First-principles data

HSE run on Ti₆Nb₃FeRu₂ [#65] finished: average volume per atom = 16 Å3/atom
r2SCAN+rVV10 run on InNbS₃ [#11] finished: density of electronic states g(E) within roughly 0.2 eV on either side of the Fermi level = 0.201 states/eV per atom
GGA-PBEsol run on Al2SeS [P2/m] (remark: doubtful) finished: reciprocal of the direction-averaged inverse hole effective mass = 0.761 m0
HSE06+D3 run on S [#154], external pressure of 1.5 GPa finished: me* = 0.70 m0